formula, symmetry, system, method, remark, E_f [eV per atom], measured
Ge2SiC, R3m, -, DFT-LDA, -, 0.54, -
GaIn5P5Sb, P3m1, -, GGA-PBE, -, -0.19, -
YLa3O6, P3m1, -, SevenNet-0+D3(BJ) (machine-learned potential), -, -3.55, -
AlGa3N3P, P3m1, -, PET-OMat-S (machine-learned potential), -, -0.42, -
LiAg3Pd2H4, Amm2, -, PET-MAD-S 1.6 (machine-learned potential), -, -0.05, -
titanium(III) oxybromide, Pmmn, -, r2SCAN+rVV10, doubtful: it includes the strain energy of another functional's geometry, -2.50, -
Ga2In4As3P3, P1, -, GGA-PBEsol, doubtful: it relaxed to a cell whose proportions differ from the given one's by over 8%, -0.23, -
Ge3N4, P31c, -, PBE+D3, doubtful: it includes the strain energy of another functional's geometry, -0.04, Ge3N4 (phase not stated): formation enthalpy = -65.3 kJ/mol (298 K)
GaAl3InSb5, Pm, -, r²SCAN, doubtful: it includes the strain energy of another functional's geometry, -0.23, -
CdCaAg4N2I2, I4/mmm, -, GGA-PBE, -, 0.06, -
VTaFe2O8, Amm2, -, GGA-PBE, -, -1.92, -
Hf2Zr4CN5, C2/m, -, r²SCAN, doubtful, -1.88, -
ordered AlP0.25Sb0.75, Cm, -, PBE+D3, -, -0.23, -
3R-niobium(IV) sulfide, R3m, -, PBE+D3(BJ), -, -1.19, NbS2 (phase not stated): formation enthalpy = -356 kJ/mol (298.15 K)
Cd2STe, R3m, -, GGA-PBE, -, -0.50, -
CsCl-type ruthenium monosilicide, -, -, PET-OMAD-S (machine-learned potential), -, -0.72, RuSi (phase not stated): formation enthalpy = -84.098 kJ/mol
Zn4MgS2O3, Cm, -, GGA-PBEsol, -, -1.35, -
Y2Sc2InN5, I4/mmm, -, GGA-PBEsol, -, -1.49, -
CrTiN2, P4/mmm, -, GGA-PBEsol, -, -1.26, -
MgCaSr2F8, I4/mmm, -, GGA-PBE, -, -3.73, -
AlIn3Sb2Bi2, Fmm2, "sheet, 1 layer", PET-OMat-S (machine-learned potential), doubtful: it includes the strain energy of another functional's geometry, 0.12, -
BiSbTe3, P2_1/m, "nanosheet, 1 layer", DFT-LDA, doubtful: it includes the strain energy of another functional's geometry, -0.10, -
L12 Au3Ag, Pm-3m, -, GGA-PBE, -, -0.05, -
Sb4SSe2Te3, Cm, -, PET-MAD-S 1.6+D3(BJ) (machine-learned potential), -, -0.23, -
ReLiSrBaO6, F-43m, -, GGA-PBE, -, -2.34, -
Sn2Cu2AgAu2Pd, Pm, -, WC, -, -0.11, -
TaMoO4, P-42_1m, -, r²SCAN, doubtful: it includes the strain energy of another functional's geometry, -2.49, -
ordered PbS0.8Se0.2, R-3m, -, DFT-LDA, doubtful: it includes the strain energy of another functional's geometry, -0.69, -
SnTiS2Se2, P2/m, -, PET-OMAD-S (machine-learned potential), doubtful: it includes the strain energy of another functional's geometry, -0.76, -
Ga2SbAs, P4mm, -, DFT-LDA, doubtful: it includes the strain energy of another functional's geometry, 0.00, -
MoTiSi2, Imm2, -, GGA-PBEsol, -, -0.47, -
Al2EuSi2, P-3m1, -, GGA-PBE, -, -0.37, -